Calculations on the band of the rock of CH3 bonded to O (mixed with the O-C stretch of CH3 bonded to O; 5 modes per cell) at the reacting site after the step O-H* + O-Hf(OMe)3* → (O)2Hf(OMe)2* + MeOH (earlier: Hf(OMe)4 monomer binds at O-H and loses OMe as MeOH) on amorphous SiO$_{2}$ with a surface OH density of 4.1 nm⁻² (slab model with a cell area of 1.5 nm²) with r2SCAN+rVV10 (remark: one small patch, and a learned potential made the glass; the product may have lower forms) yield a share of the named motion in the band of 73 %.